Simulation summary

With ωB97M(2)//PBE0-D3(BJ), we obtain for the gas-phase reaction Si(nPr)(OMe)3 → SiH(nPr)(OMe)2 + HCHO (remark: not checked against measurements) a ΔH^‡(298 K), single step of 304.2 kJ/mol.
Calculations on a Zn atom (bonded to 4 O; to 5 O without the defect; 2.22 Å from the defect) at an O vacancy holding one H (charge +1; as H on metal; the missing O was bonded to 1 In and 3 Zn; nearest metals In at 2.0 Å, Zn at 2.1 Å, Zn at 2.2 Å, Zn at 2.7 Å and Zn at 3.2 Å) in amorphous In-Ga-Zn-O (In:Ga:Zn = 3:1:1) with r2SCAN (remark: such values missed their lab check; a learned potential made the glass) yield a nuclear quadrupole coupling constant C_Q of ⁶⁷Zn of 27.3 MHz and an EFG asymmetry parameter η of 0.80.
Calculations on Si–Si bond breaking by HF attack on SiH$_2$(OH)-SiH$_2$SiH$_3$ in water (cluster model for Si) (3 further explicit waters, etchant at 1 mol/L, associative path) with ωB97M-V/C-PCM//B3LYP-D4 (remark: this method missed its lab check; in ωB97M-V/SMD it lies below a neighboring minimum, so is no barrier from that side) yield a G$_{rel}$ of the 3rd TS (H transfer, T = 25 °C, zero at separated reactants) of 60.7 kJ/mol.
With RPBE//rev-vdW-DF2, we obtain for Ir(211) with adsorbed CCC (remark: the same calculation in rev-vdW-DF2 missed its lab check) a reaction energy of formation from gaseous CH$_4$ and gaseous H$_2$ of 5.48 eV.